DFT results

r2SCAN+rVV10 run on GaZn2CuSe4 [I-4] finished: formation energy = -0.69 eV/atom
r2SCAN run on MnNi6AlH [F-43m] finished: largest atomic moment = 3.67 μB, magnetisation = 0.77 T, size of the spin polarisation at Fermi level = 37 %, lead of parallel spins over the best other order = 173 meV per magnetic atom
r2SCAN run on RbLaTiO4 [P4/nmm] finished: theoretical least direct gap = 2.98 eV
HSE06+D3 run on HgCuSeI [Pna2_1] finished: theoretical least direct gap = 1.64 eV, density = 7.25 g/cm³, energy above competing phases = -2 meV/atom